DFT results

At the r2SCAN level, HfPTe in Immm shows a cell parameter a of 3.658 Å, a b-axis length of 5.663 Å, a lattice constant c of 13.13 Å, a mass density of 8.232 g/cc, a mean nearest-neighbour (NN) spacing of 2.620 Å and a smallest interatomic separation of 2.236 Å.
At the r2SCAN level, oxygen-site sulfur (S_O) in pyrite-type RuO2 (1/32 substitution) shows a ΔE_sub of 2.57 eV.